DFT results

Li5BeVSiO8 (P-42m, #111), neutral v_O center by DFT-r2SCAN -> total magnetic moment change ΔM upon vacancy formation 0.00 Bohr magnetons
RbKW2O6 (Fm-3m), neutral O vacancy by DFT-r2SCAN -> total magnetic moment change ΔM upon vacancy formation 1.58 Bohr magnetons
scandium hafnium nitride (ScHf3N4) (Pm-3m, #221), neutral V_N center by DFT-r2SCAN -> total magnetic moment change ΔM upon vacancy formation 0.00 Bohr magnetons
titanium vanadium oxide (Ti3VO6) (Pc, #7), neutral v_O center by DFT-r2SCAN -> total magnetic moment change ΔM upon vacancy formation 0.18 Bohr magnetons
Cs4BeAl3Ti3O12(AsO4) (P1, #1), neutral V_O center by DFT-r2SCAN -> total magnetic moment change ΔM upon vacancy formation 0.00 Bohr magnetons
CaSc3Rh8Ga4 (Pm-3m), neutral Ga vacancy by DFT-r2SCAN -> total magnetic moment change ΔM upon vacancy formation 0.00 Bohr magnetons
Ti15Mo5N19 (P4/m), neutral N vacancy by DFT-r2SCAN -> total magnetic moment change ΔM upon vacancy formation 1.05 Bohr magnetons
Ca3Y3ScAl6Sn3O24 (R-3c, #167), neutral V_O center by r2SCAN+rVV10 -> total magnetic moment change ΔM upon vacancy formation 0.00 Bohr magnetons
manganese titanium nitride (MnTiN2) (P-3m1, #164), neutral V_N center by DFT-r2SCAN -> total magnetic moment change ΔM upon vacancy formation 0.17 Bohr magnetons
zirconium tin nitride (Zr2SnN) (P63/mmc, #194), neutral V_N center by DFT-r2SCAN -> total magnetic moment change ΔM upon vacancy formation 0.00 Bohr magnetons
lutetium hafnium nitride (LuHfN2) (R-3m, #166), neutral V_N center by DFT-r2SCAN -> total magnetic moment change ΔM upon vacancy formation 0.00 Bohr magnetons
Sr4MgSiTe2Se (P4/nmm, #129), neutral V_Se center by r2SCAN+rVV10 -> total magnetic moment change ΔM upon vacancy formation 0.00 Bohr magnetons
LiIn4Al3As6Te2 (P-4), neutral Te vacancy by r2SCAN+rVV10 -> total magnetic moment change ΔM upon vacancy formation 0.00 Bohr magnetons
CoGeTeO6 (P42nm, #102), neutral V_O center by r2SCAN+U -> total magnetic moment change ΔM upon vacancy formation 0.00 Bohr magnetons
zinc beryllium sulfide (Zn20BeS20) (P1, #1), neutral V_Zn center by DFT-r2SCAN -> total magnetic moment change ΔM upon vacancy formation 0.00 Bohr magnetons
iron titanium oxide (FeTi2O5) (Cmcm, #63), neutral V_Fe center by r2SCAN+U -> total magnetic moment change ΔM upon vacancy formation 4 Bohr magnetons